We ran PBEsol (partly with r2SCAN force constants) + T-matrix and Boltzmann transport on Sn on Hf's site in monoclinic HfO2 (space group P21/c) (neutral, 1e20 defects/cm³, averaged over directions) (remark: the same calculation in r2SCAN missed its lab check; the host's anharmonic force constants fit less well than usual) and found that its LTC at 300 K with the defect modelled solely by its mass difference ΔM is 12.9 W/(m K) and its κL (300 K, defect IFC perturbation only) is 12.6 W/(m K).